1. pristine (0001) facet of α-phase Al2O3, O atom (in C3H5O2; bonded to C, and to Al of the surface) of reacted EtCOOH (split into C3H5O2 (on Al) and H (on O)), surface coverage 0.73 nm⁻²: r2SCAN ΔSCF on r2SCAN+rVV10 geometries (remark: other products may be lower) oxygen 1s ionisation energy referred to the adsorbate-free surface's vacuum level after calibration against a single measured line 537.49 eV, oxygen 1s core-electron binding energy shift (ΔCEBE) from the same level in the substrate 2.15 eV, ΔBE_initial(O 1s) vs. substrate peak 1.39 eV, core-hole screening contribution to the O 1s BE shift relative to the substrate signal 0.76 eV
2. α-cristobalite SiO2(101) surface with 4.9 single silanol groups per nm², surface O atom (bonded to H and Si, and to Hf of the adsorbate; level with the adsorbate-free surface's top heavy atom) beside the adsorbed product of the step O-HfI3* + H2S → O-HfI2(SH)* + HI (earlier: HfI4 binds at O-H and loses I as HI), surface coverage 0.61 nm⁻²: r2SCAN ΔSCF on r2SCAN+rVV10 geometries (remark: its lab check passed, but had no case like this; the product may have lower forms) oxygen 1s ionisation energy referred to the adsorbate-free surface's vacuum level after calibration against a single measured line 539.44 eV, oxygen 1s core-electron binding energy shift (ΔCEBE) from the same level in the substrate 1.47 eV, ΔBE_initial(O 1s) vs. substrate peak 1.49 eV, core-hole screening contribution to the O 1s BE shift relative to the substrate signal -0.02 eV